Calculations on InSe2 [C2/m] with r2SCAN+rVV10 yield a bulk modulus B of 34 GPa. Calculations on CuMg6Ni11O18 [P1] with r2SCAN+U yield a bulk modulus B of 194 GPa. With r2SCAN meta-GGA, we obtain for brownmillerite Sr$_2$In$_2$O$_5$ a bulk modulus B of 111 GPa. Calculations on SrLa2Cu2O7 [I4mm] with r2SCAN meta-GGA yield a bulk modulus B of 162 GPa. Calculations on triclinic Ca$_2$GaSb(BO$_3$)$_4$ [P$\bar{1}$, triclinic] with r2SCAN meta-GGA yield a bulk modulus B of 129 GPa. Calculations on BeV2Si21O48 [C2] with r2SCAN+rVV10 yield a bulk modulus B of 39 GPa. Calculations on orthorhombic Zr$_3$RuOs$_2$B$_3$ [Pmma, orthorhombic] with r2SCAN meta-GGA yield a bulk modulus B of 248 GPa. Calculations on Ir2SnSb4Te [Pnnm] with r2SCAN meta-GGA yield a bulk modulus B of 103 GPa. With r2SCAN meta-GGA, we obtain for tetragonal CoFe$_4$Te$_4$ [I4, tetragonal] a bulk modulus B of 53 GPa. Calculations on rhombohedral CaThB$_4$C$_2$ [R$\bar{3}$m, rhombohedral] with r2SCAN meta-GGA yield a bulk modulus B of 138 GPa. Calculations on tetragonal Mg$_2$RhCuSb$_2$ [P$\bar{4}$m2, tetragonal] with r2SCAN meta-GGA yield a bulk modulus B of 88 GPa. Calculations on tetragonal Cs$_2$S [I4/mcm, tetragonal] with r2SCAN+rVV10 yield a bulk modulus B of 14 GPa. Experimentally, Cs2S (Pnma) has a bulk modulus of 6.7 GPa.